First-principles data

When tetragonal YHfIr2Al in I-4m2 (at the lattice parameters of YTiIr2Al) is calculated with BEEF-vdW, the density of states within about 0.2 eV of the Fermi level is 0.660 states/eV per atom.

When rhombohedral Ba2NiZn in R3m is calculated with DFT-LDA, the formation energy is -0.14 eV per atom.

We ran SCAN+rVV10 on CuPt-ordered InAlP2 and found that its volume is 22.7 Å³ per atom.

When orthorhombic indium monoselenide in Pnnm is calculated with r2SCAN meta-GGA, the highest zone-centre vibration of the computed cell is 234.8 cm⁻¹.

When tetragonal CaIr2SiP in I4mm is calculated with rSCAN, the volume is 16.2 Å³ per atom.

When monoclinic calcium pyrotantalate in C2/m is calculated with evGW0@r²SCAN, the theoretical smallest direct gap is 7.053 eV.

We ran OFR2 on MnSi2 in I4/mcm and found that its formation energy is -0.19 eV per atom.

We ran HSE06 hybrid DFT on cubic TaNiSi in F-43m and found that its formation energy is -0.37 eV per atom.

When trigonal Sn4ZrS9Te in P3m1 is calculated with rVV10, the formation energy is -0.67 eV per atom.

When tetragonal LiAgIn2S4 in I-4 is calculated with GGA-PBEsol, the elastic Debye temperature is 228.5 K.

When rhombohedral Na3LuBr6 in R3 is calculated with GGA-PBEsol, the bulk modulus is 19 GPa.

When triclinic Sc2SnSe5 in P-1 is calculated with PET-OMAD-S+D3(BJ) (machine-learned potential) (remark: without LO-TO splitting), the highest zone-center phonon is 273 cm⁻¹.